At the LDA level, a (110)-oriented surface of cubic BiAgMg in F-43m (7.0 Å thick) (remark: doubtful) shows a density of states within about 0.2 eV of the Fermi level of 0.229 states/eV per atom.

According to HSE, monoclinic Ga4Y5 in C2/m has a theoretical band gap of 0.00 eV.

At the GGA-PBEsol level, substitutional Cd on the Ga site (Cd_Ga) in tetragonal GaPd5Y in P4/mmm (on 1 of 4 sublattice sites) shows a density of states within about 0.4 eV of the Fermi level of 0.533 states/eV per atom.

According to GGA-PBEsol, a neutral missing N atom (Va_N) in hexagonal VNbTa4N6 in P-6 (36-atom supercell) has a density of states within about 0.4 eV of the Fermi level of 0.245 states/eV per atom, a spin polarisation near the Fermi level of 2.53 %, a net spin moment of the cell of 0.413 μB and a largest spin moment on one atom of 0.219 μB.

According to r²SCAN+D3(BJ), a (010)-oriented surface of orthorhombic Al5ZnSc6 in Cmmm (7.1 Å thick) has a theoretical band gap of 0.00 eV.

According to optPBE-vdW, orthorhombic CuCoCa2N2 in Pmmm has a largest spin moment on one atom of 1.031 μB.

At the HSE level, tetragonal InNb2Hf2 in I4/mmm shows a density of states within about 0.4 eV of the Fermi level of 0.719 states/eV per atom.

According to r²SCAN, a (101) film of Mn2WTa3 (~12 Å thick ({310} of the parent cubic lattice), outermost Mn replaced by Fe) has a net magnetic moment of 0.26 μB/atom.